Task: estimate the DD-PBE0 on HSE06 geometries result for the vacancy-scandium pair (V_N–Sc_Ga) in gallium nitride (charge -1, spin 1, about Cs symmetry, nucleus: Ga with 4 N at 1.94 to 1.95 Å, 5.08 Å from the atom with the most spin) (remark: the ground state is unsure; the isotropic part lacks core polarization).
Answer: ⁶⁹Ga isotropic hyperfine coupling 40.0 MHz and axial hyperfine coupling constant b of ⁶⁹Ga (with A∥ = a + 2b) 2.47 MHz